DFT results

Formula, Space group, System, Functional, Remark, Result
BeCd2ZnS4, R3m, -, PET-OMat-S (machine-learned potential), -, arithmetic mean of the Voigt and Reuss shear moduli 22.94 GPa; E_VRH 61.21 GPa; elastic constant C11 86.72 GPa; elastic constant C12 44.16 GPa; elastic constant C13 41.87 GPa; elastic constant C33 133.5 GPa
Zn2InMg, "P-1, No. 2", -, PET-OMAD-S (machine-learned potential), -, V/N 18 Å³/atom
Cu2BiO4, "C2/c, No. 15", "substitutional Te impurity at the Bi site (Te_Bi), site fraction 1/4", PBEsol, doubtful: it relaxed to a cell whose proportions differ from the given one's by over 8%, electronic density of states near the Fermi level (within about 0.4 eV) 0.455 states/eV per atom; spin polarization P close to the Fermi level 9.57 %; total spin moment per cell 2.258 Bohr magnetons; maximum atom-resolved spin moment 0.270 Bohr magnetons
Y3Ir2NiAl3, "P31m, No. 157", "neutral native Al interstitial (Al_i), 27-atom supercell", r²SCAN, -, largest displacement of a host atom 0.875 Å
Sc5Ru4Au, "P4/mmm, No. 123", "(110)-oriented surface, thickness t = 6.8 Å", LDA, -, work function φ 3.9 eV
In2NP, "Cm, No. 8", -, r²SCAN+D3(BJ)-ATM, -, theoretical energy of the lowest unoccupied state relative to the highest occupied state 0.000 eV
V6PtGa, Pm-3, "Al substituting for Ga, 1 in 4", PBEsol, -, substitutional energy 0.2 eV
Zr6Bi2As, P31m, "Y substituting for Zr (11-fold site), 1 in 18", PBEsol, -, electronic density of states near the Fermi level (within about 0.4 eV) 0.802 states/eV per atom
Pd4Se3S5, P3m1, -, HSE03, -, theoretical band gap 0.0 eV
CsVF3, "Pm-3m, No. 221", "neutral interstitial H atom (H_i), 30-atom simulation cell, with respect to the elemental phases", r²SCAN, -, defect formation energy 2.2 eV
FrTlCl3, "Fm-3m, No. 225", "(110)-oriented surface, thickness t = 11.7 Å", HISS, -, IP 6.9 eV
Ba3Rh2BiO9, "P-3m1, No. 164", "neutral interstitial C atom (C_i), 30-atom supercell", optB88-vdW, -, total spin moment per cell 2.002 Bohr magnetons; maximum atom-resolved spin moment 0.641 Bohr magnetons
LaAlTaNbO8, "P2, No. 3", -, SevenNet-l3i5+D3(BJ) (machine-learned potential), -, V/N 12 Å³/atom
La2Pd4Ge3Si, "P-4m2, No. 115", "neutral vacant Pd site (Vac_Pd) (site 1 of 3), 30-atom supercell", r²SCAN, -, mean outward displacement of first-shell atoms from the defect site -0.015 Å; largest displacement of a host atom 0.069 Å
CoNb3S6, "P6_322, No. 182", "substitutional Cd impurity at the Co site (Cd_Co), site fraction 1/4", GFN1-xTB (tight binding), -, electronic density of states near the Fermi level (within about 0.4 eV) 0.975 states/eV per atom
Sc3In3AlN7, "R3m, No. 160", "neutral Sc-on-In antisite (Sc_In) (site 2 of 3), 42-atom supercell", r²SCAN, -, mean outward displacement of first-shell atoms from the defect site -0.045 Å; largest displacement of a host atom 0.048 Å